Computed values

intralayer interstitial N_i in unsupported monolayer InSe by hybrid DFT (HSE06) => preferred charge state when the Fermi level lies at the middle of the band gap 0.00 e, maximum stable defect charge q_max 1 e, most negative stable charge state -1 e